Calculated properties

H atom transfer from adsorbed TiHCl3 to the Al-terminated Al3Ti(110) surface, leaving TiCl3* by rev-vdW-DF2 => Ti-H separation at the saddle point for the dissociating bond 2.96 angstrom, abs(ν_imag) at the TS, rigid slab 533 cm⁻¹, Bader charge on the adsorbate in the transition state (net) -1.85 e, ZPE(TS) − ZPE(reactant state) -0.09 eV